DFT results

When a dilute Mn dopant in CaAuBi (space group F-43m, cubic) is calculated with r2SCAN+rVV10 (remark: it replaces Ca), the change in volume on solute incorporation is -10.4 Å³ per solute atom and the μ_solute is 4.4 μ_B.